Computed values

the reaction SiH2Cl2* → SiH2Cl* + Cl* on Si-terminated NbSi2(10-12) precovered with 7.8 CH3 per nm², 1.53 nm² cell
functional: harmonic transition-state theory on optB88-vdW//rev-vdW-DF2
remark: the same calculation in rev-vdW-DF2 missed its lab check on clean surfaces' barriers; the surface itself rearranges; the layer rearranges into a higher form than its reference, and a lower one may exist; may include a further rebuilding of the surface; any barrier to entering the layer is left out
log10 of the reactive uptake coefficient at 300 °C, excluding site blocking by the layer: -11.3

the reaction Ru(hfac)2(CO)2* → Ru(hfac)(CO)2* + hfac* on Ru(0001) precovered with 5.0 O per nm², 1.59 nm² cell, hfac: hexafluoroacetylacetonate
functional: harmonic transition-state theory on r²SCAN+rVV10//rev-vdW-DF2
remark: the same calculation in rev-vdW-DF2 missed its lab check on clean surfaces' barriers; the barrier may be too high, as the path starts above the reactants' lowest state; any barrier to entering the layer is left out; DFT didn't follow the whole path; may be too fast, as any rise to the separated fragments isn't counted
log10 of the reactive uptake coefficient at 300 °C, excluding site blocking by the layer: 0.0

dissociation of adsorbed MoO₂Br₂ into adsorbed MoO₂Br and Br on B-precovered Mo(321) (16.2 B atoms per nm²), supercell area of 1.11 nm²
functional: harmonic transition-state theory on optB88-vdW//rev-vdW-DF2
remark: the same calculation in rev-vdW-DF2 missed its lab check on clean surfaces' barriers; the search may have missed a lower arrangement of the layer; may be too fast, as any rise to the separated fragments isn't counted
log10 of the reaction probability per incident gas molecule at 300 °C: 0.0

Cu(dmap)2* to Cu(CH₃N(CH₃)CH₂CH(CH₂)O)(dmap)* + H* step on Al-terminated θ-CuAl₂(001) at a C₂H₅ precoverage of 2.7 per nm², 1.83 nm² cell, dmap: 1-dimethylamino-2-propoxide
functional: harmonic transition-state theory on optB88-vdW//rev-vdW-DF2
remark: the same calculation in rev-vdW-DF2 missed its lab check on clean surfaces' barriers; the surface itself rearranges; may be too fast, as any rise to the separated fragments isn't counted
log10 of the reactive uptake coefficient at 300 °C, excluding site blocking by the layer: 0.0

WOCl₄* dissociation into WOCl₃* and Cl* on the Si-terminated (112) surface of tetragonal WSi₂ with 7.2 preadsorbed H atoms per nm², supercell area of 1.24 nm²
functional: harmonic transition-state theory on r²SCAN+rVV10//rev-vdW-DF2
remark: the same calculation in rev-vdW-DF2 missed its lab check on clean surfaces' barriers; the layer rearranges into a higher form than its reference, and a lower one may exist; any barrier to entering the layer is left out; DFT didn't follow the whole path; may be too fast, as any rise to the separated fragments isn't counted
log10 of the reactive uptake coefficient at 300 °C, excluding site blocking by the layer: 0.0

the reaction SiH3N(CH3)2* → N(CH3)2* + SiH3* on Si-terminated PtSi(011) (axes b < a < c) precovered with 3.8 CH3 per nm², 1.58 nm² cell
functional: harmonic transition-state theory on optB88-vdW//rev-vdW-DF2
remark: the same calculation in rev-vdW-DF2 missed its lab check on clean surfaces' barriers; any barrier to entering the layer is left out; may be too fast, as any rise to the separated fragments isn't counted
log10 of the reactive uptake coefficient at 300 °C, excluding site blocking by the layer: -0.6

reaction Co(EtCp)2* → Co(cyclo[C(CHCH3)CHCHCHCH])(EtCp)* + H* on Si-terminated CoSi2(111) precovered with 4.7 I per nm², supercell area of 1.49 nm²
functional: harmonic transition-state theory on RPBE//rev-vdW-DF2
remark: may be too fast, as any rise to the separated fragments isn't counted
log10 of the reactive uptake coefficient at 300 °C, excluding site blocking by the layer: -18.5

reaction Ir(CH2CHCHCH2)(Cp)* → Ir(cyclo[CCHCHCHCH])(CH2CHCHCH2)* + H* on Ir(111) precovered with 5.6 CO per nm², supercell area of 1.61 nm²
functional: harmonic transition-state theory on r²SCAN+rVV10//rev-vdW-DF2
remark: the same calculation in rev-vdW-DF2 missed its lab check on clean surfaces' barriers; the barrier may be too low, as DFT didn't follow the whole path; any barrier to entering the layer is left out; may be too fast, as any rise to the separated fragments isn't counted
log10 of the reactive uptake coefficient at 300 °C, excluding site blocking by the layer: 0.0

fragmentation of the adsorbed aluminum amidinate Al(Me-amd)(CH₃)₂ into adsorbed Al(Me-amd)(CH₃) and adsorbed CH₃ on Al₃Sc(111) terminated by a plane of aluminum and scandium atoms, Me-amd: N,N'-dimethylacetamidinate
functional: harmonic transition-state theory on RPBE//rev-vdW-DF2
log10 of the reaction probability per incident gas molecule at 300 °C: -14.5

bond cleavage in HCOOH* yielding CHOH* and O* on the (111) facet of Rh after preadsorption of 1.9 C5H4Et per nm², supercell area of 1.57 nm²
functional: harmonic transition-state theory on rev-vdW-DF2
remark: this method missed its lab check on clean surfaces' barriers; any barrier to entering the layer is left out
log10 of the reactive uptake coefficient at 300 °C, excluding site blocking by the layer: -6.4

the reaction Ni(acac)2* → Ni(CH3C(O)CHC(CH2)O)(acac)* + H* on Ni/Si-terminated NiSi(111) precovered with 2.6 H per nm², 1.54 nm² cell, acac: acetylacetonate
functional: harmonic transition-state theory on RPBE//rev-vdW-DF2
remark: may be too fast, as any rise to the separated fragments isn't counted
log10 of the reactive uptake coefficient at 300 °C, excluding site blocking by the layer: -21.4

reaction TiCpCl3* → TiCl3* + (Cp)* on Si-terminated C54-TiSi2(111) precovered with 7.3 CH3 per nm², supercell area of 1.36 nm²
functional: harmonic transition-state theory on r²SCAN+rVV10//rev-vdW-DF2
remark: the same calculation in rev-vdW-DF2 missed its lab check on clean surfaces' barriers; the surface itself rearranges; counts from the reactant's rearranged layer; the top may be too high, as its layer is in a higher form than the reactant's; may include a further rebuilding of the surface; only an estimate, as no saddle converged; may be too fast, as any rise to the separated fragments isn't counted
log10 of the reactive uptake coefficient at 300 °C, excluding site blocking by the layer: -24.6